1. Mg2Cd2TeSe3 (C2), Cu on Cd's site: r2SCAN+rVV10, against HSE06's band edges defect's donor level, below the conduction-band bottom 2.20 eV, defect's acceptor level, above the valence-band top 1.04 eV, defect's deepest level, from the nearer band edge 1.04 eV, peak of the defect's emission 1.14 eV, defect's classical barrier to capture 1.60 eV
2. orthorhombic Si2ON2 (Cmc21), Se_N center: r2SCAN, against HSE06's band edges defect's donor level, below the conduction-band bottom 2.27 eV, defect's acceptor level, above the valence-band top 4.33 eV, defect's deepest level, from the nearer band edge 2.27 eV
3. cubic InGa7As8 (F-43m), Ni_i center: r2SCAN, against HSE06's band edges defect's donor level, below the conduction-band bottom 0.74 eV, defect's deepest level, from the nearer band edge 0.31 eV
4. Ag2ZnIn2S5 (Cm), interstitial C: r2SCAN, against HSE06's band edges defect's donor level, below the conduction-band bottom 1.16 eV, defect's deepest level, from the nearer band edge 0.09 eV
5. diamond-cubic Ge (Fd-3m), Lu_Ge center: r2SCAN, against HSE06's band edges defect's donor level, below the conduction-band bottom 0.59 eV, defect's acceptor level, above the valence-band top 0.18 eV, defect's deepest level, from the nearer band edge 0.18 eV
6. M-fergusonite LuNbO4, Co_i center: r2SCAN, against HSE06's band edges defect's donor level, below the conduction-band bottom 0.74 eV, defect's acceptor level, above the valence-band top 5.03 eV, defect's deepest level, from the nearer band edge 2.44 eV
7. orthorhombic SiSe2 (Ibam), Cl_Se center: r2SCAN+rVV10, against HSE06's band edges defect's donor level, below the conduction-band bottom 1.26 eV, defect's acceptor level, above the valence-band top 1.96 eV, defect's deepest level, from the nearer band edge 1.26 eV
8. realgar (As4S4) (P21/c), W on As's site: r2SCAN+rVV10, against HSE06's band edges defect's donor level, below the conduction-band bottom 1.47 eV, defect's acceptor level, above the valence-band top 1.55 eV, defect's deepest level, from the nearer band edge 0.78 eV
9. V2O5 (C2/m), Zr on V's site: r2SCAN+rVV10, against HSE06's band edges defect's donor level, below the conduction-band bottom 1.60 eV, defect's acceptor level, above the valence-band top 1.54 eV, defect's deepest level, from the nearer band edge 1.54 eV
10. Sr2Sc2O5 (C2/m), V on Sc's site: r2SCAN, against HSE06's band edges defect's donor level, below the conduction-band bottom 1.88 eV, defect's acceptor level, above the valence-band top 4.37 eV, defect's deepest level, from the nearer band edge 2.00 eV
11. orthorhombic CdBe2Se3 (Fdd2), C_Se center: r2SCAN, against HSE06's band edges defect's donor level, below the conduction-band bottom 3.03 eV, defect's acceptor level, above the valence-band top 0.70 eV, defect's deepest level, from the nearer band edge 1.53 eV
12. orthorhombic Ti3GeO8 (C222), Mo_Ti center: r2SCAN, against HSE06's band edges defect's donor level, below the conduction-band bottom 0.87 eV, defect's deepest level, from the nearer band edge 1.29 eV
13. Mg2Si (Fm-3m), interstitial Cu: r2SCAN, against HSE06's band edges defect's donor level, below the conduction-band bottom 0.18 eV, defect's deepest level, from the nearer band edge 0.18 eV
14. wurtzite GaN (P63mc), Rh_Ga center: r2SCAN, against HSE06's band edges defect's donor level, below the conduction-band bottom 1.55 eV, defect's acceptor level, above the valence-band top 2.23 eV, defect's deepest level, from the nearer band edge 1.55 eV
15. monoclinic Cu2HgSnSe3S (Cm), Zn_i center: a hydrogen-like model (on r2SCAN's band mass) (remark: a hydrogen-like estimate) defect's donor level, below the conduction-band bottom 0.01 eV, defect's deepest level, from the nearer band edge 0.02 eV
16. tetragonal BeGeSb2 (I-42d), Cu_i center: a hydrogen-like model (on r2SCAN+rVV10's band mass) (remark: a hydrogen-like estimate) defect's donor level, below the conduction-band bottom 0.02 eV, defect's deepest level, from the nearer band edge 0.02 eV
17. orthorhombic Ag3PS4 (Pmn21), Pd_Ag center: r2SCAN, against HSE06's band edges defect's donor level, below the conduction-band bottom 1.75 eV, defect's deepest level, from the nearer band edge 0.95 eV, defect's acceptor level, above the valence-band top 1.29 eV, defect's classical barrier to capture 0.76 eV, peak energy of the acceptor's emission 0.98 eV
18. Bi4O4Se3 (Amm2), P on Se's site: r2SCAN, against HSE06's band edges defect's donor level, below the conduction-band bottom 0.81 eV, defect's acceptor level, above the valence-band top 0.42 eV, defect's deepest level, from the nearer band edge 0.42 eV
19. alpha-CuInSe2, N_i center: r2SCAN, against HSE06's band edges defect's donor level, below the conduction-band bottom 0.32 eV, defect's deepest level, from the nearer band edge 0.32 eV
20. MgCdSi2As4 (I-4), Tl on Cd's site: r2SCAN, against HSE06's band edges defect's donor level, below the conduction-band bottom 0.43 eV, defect's deepest level, from the nearer band edge 0.43 eV
21. tetragonal CuHg2BSe4 (I-4), F_i center: a hydrogen-like model (on r2SCAN's band mass) (remark: a hydrogen-like estimate) defect's donor level, below the conduction-band bottom 0.00 eV, defect's deepest level, from the nearer band edge 0.00 eV
22. Sb8Se3S9 (P-1), interstitial Na: r2SCAN+rVV10, against HSE06's band edges defect's donor level, below the conduction-band bottom 0.36 eV, defect's acceptor level, above the valence-band top 1.32 eV, defect's deepest level, from the nearer band edge 0.36 eV
23. tetragonal GaGe2Sb (I-42d), Al_i center: a hydrogen-like model (on r2SCAN+rVV10's band mass) (remark: a hydrogen-like estimate) defect's donor level, below the conduction-band bottom 0.00 eV, defect's deepest level, from the nearer band edge 0.00 eV
24. tetragonal Al2BiP (I-42d), F_i center: r2SCAN+rVV10, against HSE06's band edges defect's donor level, below the conduction-band bottom 1.08 eV, defect's acceptor level, above the valence-band top 0.38 eV, defect's deepest level, from the nearer band edge 0.38 eV